compound & case & functional & remark & result \\
\hline
a-GaZnO (Ga:Zn = 1:5) & O atom (bonded to 1 Ga and 2 Zn; 3.41 Å from the defect) at interstitial H (charge +1; as a hydroxyl; nearest metals Zn at 2.5 Å, Zn at 2.5 Å, Zn at 2.6 Å, Zn at 2.8 Å and Zn at 2.9 Å) & LAK on r2SCAN geometries & such values missed their lab check; a learned potential made the glass; includes a lasting rearrangement of the glass & ¹⁷O QCC (C_Q) 3.73 MHz \\
amorphous In-Ga-Zn oxide (In:Ga:Zn = 5:1:3) & O atom (bonded to 2 In and 2 Zn; to 3 In and 1 Zn without the defect; 1.59 Å from the defect) at an O vacancy with one H 3.7 Å away (charge +1; as H on metal; the missing O was bonded to 3 In and 1 Zn; the metals nearest to the vacant site are Zn at 1.6 Å, In at 2.1 Å, In at 2.6 Å, Zn at 3.0 Å and In at 3.0 Å) & LAK on r2SCAN geometries & such values missed their lab check; a learned potential made the glass & ¹⁷O QCC (C_Q) 3.78 MHz \\
a-InZnO (In:Zn = 5:1) & O atom (bonded to 3 In and 1 Zn; 3.03 Å from the defect) at an O vacancy holding one H (charge +1; as H on metal; the missing O was bonded to 2 In and 2 Zn; nearest metals Zn at 1.9 Å, In at 2.2 Å, In at 2.3 Å, Zn at 2.7 Å and In at 3.8 Å) & DFT (r2SCAN) & such values missed their lab check; a learned potential made the glass & ¹⁷O QCC (C_Q) -1.90 MHz; η (EFG) 0.65 \\
amorphous multicomponent oxide with In, Ga and Zn cations in a mole ratio of 2:1:2 & O atom (bonded to 2 In, 1 Ga and 1 Zn; 3.40 Å from the defect) at interstitial H (charge -1; as a hydroxyl; nearest metals In at 2.6 Å, Zn at 2.6 Å, Zn at 2.6 Å, In at 2.7 Å and In at 2.8 Å) & HSE06 on r2SCAN geometries & such values missed their lab check; a learned potential made the glass; it may ionize in a larger cell; metals trap two of the electrons, and in HSE06 such forms are almost never as stable as charge +1 & ¹⁷O QCC (C_Q) 1.61 MHz \\
amorphous In-Ga oxide (In:Ga = 1:1) & O atom (bonded to 2 In and 1 Ga; 2.97 Å from the defect) at interstitial H (charge +1; as a hydroxyl; nearest metals Ga at 2.5 Å, In at 2.7 Å, In at 2.7 Å, Ga at 2.8 Å and In at 3.1 Å) & DFT (r2SCAN) & such values missed their lab check; a learned potential made the glass & ¹⁷O QCC (C_Q) 4.52 MHz; η (EFG) 0.19 \\
amorphous multicomponent oxide with In, Ga and Zn cations in a mole ratio of 2:3:1 & O atom (bonded to 2 In, 1 Ga and 1 Zn; 3.36 Å from the defect) at an O vacancy (charge 0; the missing O was bonded to 1 In and 2 Ga; nearest metals Ga at 1.6 Å, In at 1.7 Å, Ga at 2.2 Å, Zn at 2.9 Å and In at 3.1 Å) & HSE06 on r2SCAN geometries & such values missed their lab check; a learned potential made the glass; the sign means little, as η is near 1 & ¹⁷O QCC (C_Q) 2.00 MHz \\
amorphous In-Ga-Zn oxide (In:Ga:Zn = 3:2:1) & O atom (bonded to 3 In and 1 Ga; 2.59 Å from the defect) at interstitial H (charge -1; as a hydroxyl; nearest metals In at 2.6 Å, Ga at 2.6 Å, In at 2.6 Å, In at 2.6 Å and Ga at 2.9 Å) & HSE06 on r2SCAN geometries & such values missed their lab check; a learned potential made the glass; it may ionize in a larger cell; metals trap two of the electrons, and in HSE06 such forms are almost never as stable as charge +1 & ¹⁷O QCC (C_Q) -2.96 MHz \\
amorphous multicomponent oxide with In, Ga and Zn cations in a mole ratio of 2:1:1 & O atom (bonded to 2 In and 2 Zn; 3.97 Å from the defect) at an O vacancy holding one H (charge -1; as H on metal; the missing O was bonded to 2 In and 1 Ga; nearest metals In at 2.0 Å, In at 2.1 Å, Ga at 2.1 Å, Zn at 2.7 Å and Zn at 3.2 Å) & DFT (r2SCAN) & such values missed their lab check; a learned potential made the glass; it may ionize in a larger cell; metals trap two of the electrons, and in HSE06 such forms are almost never as stable as charge +1 & ¹⁷O QCC (C_Q) -4.02 MHz; η (EFG) 0.69 \\
amorphous multicomponent oxide with In, Ga and Zn cations in a mole ratio of 1:4:1 & O atom (bonded to 1 Ga and 2 Zn at 1.82 to 2.03 Å), non-defective cell, melt-quench realization 5 & LAK on r2SCAN geometries & such values missed their lab check; a learned potential made the glass & ¹⁷O QCC (C_Q) 4.36 MHz \\
amorphous In-Zn oxide (In:Zn = 1:2) & O atom (bonded to 1 In and 3 Zn at 2.01 to 2.13 Å), defect-free, quenched sample 7 & r2SCAN with semicore states & such values missed their lab check; a learned potential made the glass & ¹⁷O QCC (C_Q) -1.59 MHz \\
amorphous multicomponent oxide with In, Ga and Zn cations in a mole ratio of 10:1:1 & O atom (neighbours In at 2.06 Å (which has 5 O), In at 2.09 Å (6 O), In at 2.09 Å (6 O); 2.95 Å from the defect) at an O vacancy (charge 0; the missing O was bonded to 4 In; nearest metals In at 1.7 Å, In at 2.0 Å, In at 2.5 Å, In at 2.9 Å and Zn at 3.7 Å) & LAK on r2SCAN geometries & such values missed their lab check; a learned potential made the glass & ¹⁷O QCC (C_Q) 4.36 MHz; η (EFG) 0.77 \\
a-GaZnO (Ga:Zn = 2:1) & O atom (neighbours Ga at 1.82 Å (which has 4 O), Ga at 1.94 Å (4 O), Ga at 1.95 Å (4 O); 1.69 Å from the defect) at an O vacancy (charge +2; the missing O was bonded to 2 Ga and 1 Zn; nearest metals Ga at 1.9 Å, Ga at 2.1 Å, Zn at 2.5 Å, Ga at 3.4 Å and Ga at 3.5 Å) & DFT (r2SCAN) & such values missed their lab check; a learned potential made the glass & ¹⁷O QCC (C_Q) 7.10 MHz; η (EFG) 0.16 \\
amorphous In-Ga oxide (In:Ga = 3:1) & O atom (bonded to 3 In and 1 Ga; 3.03 Å from the defect) at an O vacancy holding two H (charge 0; as two H on metals; the missing O was bonded to 2 In and 2 Ga; nearest metals Ga at 1.8 Å, In at 2.3 Å, Ga at 2.5 Å, In at 2.6 Å and Ga at 3.5 Å) & HSE06 on r2SCAN geometries & such values missed their lab check; a learned potential made the glass & ¹⁷O QCC (C_Q) 3.44 MHz \\
a-GaZnO (Ga:Zn = 1:2) & O atom (bonded to 2 Ga and 1 Zn; 3.36 Å from the defect) at an O vacancy (charge 0; the missing O was bonded to 1 Ga and 3 Zn; nearest metals Ga at 1.4 Å, Zn at 2.0 Å, Zn at 2.4 Å, Zn at 2.5 Å and Ga at 3.4 Å) & DFT (r2SCAN) & such values missed their lab check; a learned potential made the glass; includes a lasting rearrangement of the glass & ¹⁷O QCC (C_Q) 4.62 MHz; η (EFG) 0.70 \\
amorphous In-Zn oxide (In:Zn = 1:1) & O atom (bonded to 2 In and 2 Zn; 2.69 Å from the defect) at an O vacancy (charge 0; the missing O was bonded to 2 In and 2 Zn; nearest metals In at 1.4 Å, Zn at 1.7 Å, In at 2.6 Å, Zn at 2.7 Å and Zn at 3.0 Å) & HSE06 on r2SCAN geometries & such values missed their lab check; a learned potential made the glass; it may ionize in a larger cell; the sign means little, as η is near 1 & ¹⁷O QCC (C_Q) 3.01 MHz \\
amorphous multicomponent oxide with In, Ga and Zn cations in a mole ratio of 4:2:3 & O atom (bonded to 3 In and 1 Zn; 3.11 Å from the defect) at an O vacancy with one H 3.5 Å away (charge -1; as H on metal; the missing O was bonded to 3 In and 1 Zn; the metals nearest to the vacant site are In at 1.9 Å, In at 2.2 Å, In at 2.2 Å, In at 2.4 Å and Zn at 2.9 Å) & DFT (r2SCAN) & such values missed their lab check; a learned potential made the glass; it may ionize in a larger cell; metals trap two of the electrons, and in HSE06 such forms are almost never as stable as charge +1 & ¹⁷O QCC (C_Q) 2.24 MHz; η (EFG) 0.51 \\
amorphous multicomponent oxide with In, Ga and Zn cations in a mole ratio of 4:1:1 & O atom (bonded to 2 Ga and 1 Zn; to 2 Ga and 2 Zn without the defect; 3.95 Å from the defect) at interstitial H (charge -1; as a hydroxyl; nearest metals Ga at 2.5 Å, Ga at 2.5 Å, In at 2.6 Å, In at 2.7 Å and In at 2.8 Å) & DFT (r2SCAN) & such values missed their lab check; a learned potential made the glass; the structure isn't a minimum in HSE06; metals trap two of the electrons, and in HSE06 such forms are almost never as stable as charge +1; the sign means little, as η is near 1 & ¹⁷O QCC (C_Q) 4.52 MHz; η (EFG) 0.98 \\
amorphous In-Ga-Zn oxide (In:Ga:Zn = 1:3:6) & O atom (bonded to 2 Ga and 1 Zn; 2.93 Å from the defect) at interstitial H (charge -1; as H on metal; nearest metals Zn at 1.6 Å, Zn at 1.8 Å, Ga at 2.5 Å, Zn at 3.1 Å and Zn at 3.3 Å) & LAK on r2SCAN geometries & such values missed their lab check; a learned potential made the glass; usually not the lowest form at this charge & ¹⁷O QCC (C_Q) 4.38 MHz \\
amorphous In-Ga-Zn oxide (In:Ga:Zn = 2:1:3) & O atom (bonded to 1 In and 3 Zn at 1.96 to 2.30 Å), defect-free, quenched sample 4 & LAK on r2SCAN geometries & such values missed their lab check; a learned potential made the glass & ¹⁷O QCC (C_Q) 2.92 MHz \\
a-GaZnO (Ga:Zn = 5:1) & O atom (bonded to 2 Ga and 1 Zn at 1.82 to 1.99 Å) (the higher in coupling of 2 such), non-defective cell, melt-quench realization 3 & LAK on r2SCAN geometries & such values missed their lab check; a learned potential made the glass & ¹⁷O QCC (C_Q) 5.90 MHz \\
amorphous InGaZnO$_{4}$ (a-InGaZnO$_{4}$) & O atom (bonded to 1 Ga and 2 Zn; 3.28 Å from the defect) at interstitial H (charge +1; as a hydroxyl; nearest metals In at 2.5 Å, Zn at 2.5 Å, Zn at 2.5 Å, Ga at 2.8 Å and Zn at 3.1 Å) & DFT (r2SCAN) & such values missed their lab check; a learned potential made the glass; the sign means little, as η is near 1 & ¹⁷O QCC (C_Q) 3.07 MHz; η (EFG) 0.94 \\
amorphous multicomponent oxide with In, Ga and Zn cations in a mole ratio of 1:2:1 & O atom (neighbours Ga at 1.85 Å (which has 4 O), Zn at 1.92 Å (4 O), In at 2.06 Å (4 O); 3.04 Å from the defect) at an O vacancy holding one H (charge +1; as H on metal; the missing O was bonded to 1 In, 1 Ga and 1 Zn; nearest metals Zn at 2.0 Å, Ga at 2.0 Å, In at 2.9 Å, Ga at 3.1 Å and Ga at 3.2 Å) & DFT (r2SCAN) & such values missed their lab check; a learned potential made the glass & ¹⁷O QCC (C_Q) 5.87 MHz; η (EFG) 0.61 \\
amorphous multicomponent oxide with In, Ga and Zn cations in a mole ratio of 5:1:6 & O atom (bonded to 1 In and 3 Zn; 2.90 Å from the defect) at an O vacancy with one H 2.7 Å away (charge -1; as H on metal; the missing O was bonded to 1 In and 3 Zn; the metals nearest to the vacant site are Zn at 1.6 Å, Zn at 1.8 Å, In at 2.0 Å, Zn at 2.2 Å and Zn at 3.1 Å) & DFT (r2SCAN) & such values missed their lab check; a learned potential made the glass; it may ionize in a larger cell; metals trap two of the electrons, and in HSE06 such forms are almost never as stable as charge +1 & ¹⁷O QCC (C_Q) -2.78 MHz; η (EFG) 0.43 \\
amorphous Ga$_{2}$O$_{3}$ (a-Ga$_{2}$O$_{3}$) & O atom (bonded to 3 Ga at 1.82 to 1.93 Å) (the higher in coupling of 2 such), non-defective cell, melt-quench realization 8 & LAK on r2SCAN geometries & such values missed their lab check; a learned potential made the glass & ¹⁷O QCC (C_Q) 5.49 MHz \\